DFT results

Crystal	Space group	System	Functional	Result
AgCa2Pd4Sb3	P-4m2	-	DFT-r2SCAN	lattice parameter a 4.496 Å; c-axis length 10.81 Å; ρ_calc 7.438 g cm⁻³; average nearest-neighbor distance 2.767 Å
FIPb	-	freestanding sheet, +1% uniaxial strain in its plane, at right angles to a shortest lattice vector	SevenNet-0 (machine-learned potential)	E_strain 0.334 meV/atom; uniaxial membrane stress (negative in compression) 0.357 N/m
Co4FeTi	F-43m	-	PET-OMat-S (machine-learned potential)	volume per atom 12.1 Å^3/atom
Cu4Ge2TeSSe4	Cm	-3% biaxial strain in the (010) plane	DFT-PBEsol	E_strain 15.27 meV/atom; average in-plane normal stress (+ tensile, − compressive) -3.680 GPa